| compound | case | method | remark | out-of-plane IR intensity per cell [km/mol] |
|---|---|---|---|---|
| a-SiO2 (4.1 OH/nm²) | band of the Si-O stretch of O bonded to Hf and Si (mixed with the Si-O stretch of OH bonded to Si; motion of the slab's own bonds; one mode per cell) at the reacting site before the step O-H* + O-Hf(C5H5)(NMe2)2* → (O)2Hf(C5H5)(NMe2)* + HNMe2 (earlier: HfCp(NMe2)3 binds at O-H and loses NMe2 as HNMe2), 1.5 nm² cell | DFT-PBEsol | not checked against measurements; one small patch, and a learned potential made the glass | 62 |